formula & symmetry & case & functional & theoretical band gap [eV] \\
\hline
TiWB2 (110) surface & Amm2, No. 38 & 5.5 Å film & HSE06 & 0.00 \\
HfZrCoAs & - & slab model of the (100) surface, about 10 Å thick (on the ordered crystal's own axes) & PBEsol & 0.00 \\